1. Si(110) covered by BeAu: r2SCAN with HSE06 band edges (remark: this method failed its lab check) Φ$_{Bn}$ 0.76 eV, Φ$_{Bp}$ 0.36 eV
2. Ge(001) covered by TiRu: r2SCAN with HSE06 band edges (remark: this method failed its lab check) Φ$_{Bn}$ 0.55 eV, Φ$_{Bp}$ 0.10 eV
3. 3C-SiC(110) covered by Pt$_3$Zn: r2SCAN with HSE06 band edges (remark: this method failed its lab check) Φ$_{Bn}$ 0.60 eV, Φ$_{Bp}$ 1.62 eV
4. I4$_1$/amd ZrSiO$_4$(110) with a Fm$\bar{3}$m Au(100) overlayer: r2SCAN+rVV10 with HSE06 band edges (remark: this method failed a lab check: a barrier's change between two metals on one substrate) Φ$_{Bn}$ 1.99 eV, Φ$_{Bp}$ 4.50 eV
5. single-layer InSe/Rh(110): r2SCAN+rVV10 with HSE06 band edges (remark: the sheet didn't stay whole; this method failed a lab check: a barrier's change between two contacts, against spectra) Φ$_{Bn}$ 0.783 eV, Φ$_{Bp}$ 1.629 eV
6. F$\bar{4}$3m CdSe(110) with a P6$_3$/mmc Ti$_2$AlN(10$\bar{1}$0) overlayer: r2SCAN+rVV10 with HSE06 band edges (remark: this method failed a lab check: a barrier's change between two metals on one substrate) Φ$_{Bn}$ -0.40 eV, Φ$_{Bp}$ 1.79 eV
7. Nb3Os on AlSb(001): r2SCAN with HSE06 band edges (remark: this method failed its lab check) Φ$_{Bn}$ 1.05 eV, Φ$_{Bp}$ 0.52 eV
8. 6H-SiC(0001) covered by YC$_2$: r2SCAN with HSE06 band edges (remark: this method failed its lab check) Φ$_{Bn}$ 0.83 eV, Φ$_{Bp}$ 2.07 eV
9. VPt3 on GaN(10-10): r2SCAN with HSE06 band edges (remark: this method failed its lab check) Φ$_{Bn}$ 0.72 eV, Φ$_{Bp}$ 2.43 eV
10. AlN(10$\bar{1}$0) covered by TiS: r2SCAN with HSE06 band edges (remark: this method failed its lab check) Φ$_{Bn}$ 2.68 eV, Φ$_{Bp}$ 2.92 eV
11. Co in place of Ti at the interface of C49-TiSi2(010) on Si(001), 1.69×10¹⁴ per cm²: DFT (r2SCAN) (remark: another sort of site lies lower; a lone dopant may differ; an idealized interface; this method failed its lab check) electron injection barrier at the contact 0.44 eV, hole Schottky barrier height 0.34 eV
12. amorphous Si0.7Zr0.3O1.45N0.36 on InP: r2SCAN with hybrid band edges (remark: a learned potential made the glass; this method failed its lab check) conduction band offset (barrier for electrons) 3.283 eV, valence band offset (barrier for holes) 1.877 eV
13. R$\bar{3}$c GaF$_3$(0001) with an I4/mcm CuAl$_2$(110) overlayer: r2SCAN+rVV10 with HSE06 band edges (remark: this method failed a lab check: a barrier's change between two metals on one substrate) Φ$_{Bn}$ 1.40 eV, Φ$_{Bp}$ 6.36 eV
14. Pa$\bar{3}$ MgSe$_2$(100) with a Fd$\bar{3}$m LuIr$_2$(111) overlayer: r2SCAN+rVV10 with HSE06 band edges (remark: this method failed a lab check: a barrier's change between two metals on one substrate) Φ$_{Bn}$ 1.46 eV, Φ$_{Bp}$ 1.21 eV
15. film of Ni(111) on fluorite-structured CaF$_2$(111): r2SCAN+rVV10 with HSE06 band edges Φ$_{Bn}$ 3.59 eV
16. CdS(10$\bar{1}$0) covered by Na: r2SCAN with HSE06 band edges (remark: this method failed a lab check: a barrier's change between two contacts on one III–V crystal; this method failed a lab check: a barrier's change between two nitrides or other such compounds on Si or Ge) Φ$_{Bn}$ -0.44 eV, Φ$_{Bp}$ 2.60 eV